Calculated properties

a-InGaZnO4 (low density, 5.53 g/cc), Ga atom (bonded to 4 O; 3.72 Å from the defect) at interstitial H (charge +1; as a hydroxyl; nearest metals Zn at 2.5 Å, Zn at 2.5 Å, In at 2.8 Å, Zn at 3.4 Å and In at 3.5 Å) / DFT-r2SCAN (remark: not checked against measurements; a learned potential made the glass; without the cell's charged background, about 0.2 eV higher per unit of positive charge; with the core hole its sign may differ) / initial-state Ga 1s binding-energy shift (relative to its element's mean in the defect-free film): 0.41 eV / initial-state Ga 1s binding-energy shift (relative to the same atom without the defect): 0.10 eV
amorphous-phase Ga2O3, Ga atom (bonded to 5 O; 3.79 Å from the defect) at interstitial H (charge -1; as H on metal; nearest metals Ga at 1.5 Å, Ga at 2.9 Å, Ga at 2.9 Å, Ga at 3.0 Å and Ga at 3.3 Å) / DFT-r2SCAN (remark: not checked against measurements; a learned potential made the glass; usually not the lowest form at this charge; without the cell's charged background, about 0.2 eV higher per unit of positive charge; with the core hole its sign may differ) / initial-state Ga 1s binding-energy shift (relative to its element's mean in the defect-free film): -0.06 eV / initial-state Ga 1s binding-energy shift (relative to the same atom without the defect): -0.23 eV